First-principles data

Calculations on Ba3Mn2O6 in I4/mmm with r2SCAN+U yield an rms vibrational amplitude of barium along a single axis at T = 0 K of 0.035 Å, an rms vibrational amplitude of manganese along a single axis at T = 0 K of 0.038 Å and an rms vibrational amplitude of oxygen along a single axis at T = 0 K of 0.062 Å.

Calculations on rhombohedral CrMn2O6Ta in R3, no. 146 with r2SCAN+U yield a phonon cutoff frequency of 798 cm^-1, a highest zone-center longitudinal optical phonon frequency of 798 cm^-1, a mean vibrational frequency of 348 cm^-1, a Debye characteristic temperature from the first moment of the phonon spectrum of 667 K, a max. phononic bandgap width of 91 cm^-1 and a zero-point energy of 64.7 meV/atom.